Calculated properties

We ran r2SCAN-D4//ωB97X-D3(BJ) on the gas-phase dissociative ionization e⁻ + Ta(NtBu)F3 → TaF3 + NtBu⁺ (rearranged) + 2 e⁻ (remark: not checked against measurements) and found that its thermodynamic threshold (T = 0 K) is 11.83 eV.